## B1 indium nitride
PBEsol results
density of states within about 0.4 eV of the Fermi energy: 0.167 states/eV per atom